When cobalt at the (11-22)[1-100] symmetric tilt grain boundary in hcp ruthenium (0.95 nm² per solute atom) is calculated with RPBE (remark: the same calculation in r2SCAN missed its lab check), the segregation energy at the preferred site with respect to the substitutional position in bulk Ru (negative = exothermic) is -0.10 eV.